DFT results

Calculations on scheelite zirconium germanate (-1.5% equibiaxial strain in (001), other strain components zero) with TM yield a calculated E_g (direct) of 4.471 eV.
Calculations on Bi3AsS2Te4 (R3m) (on the lattice of Bi3SbS2Te4) with HSE06+D3(BJ) yield a calculated E_g (direct) of 0.655 eV.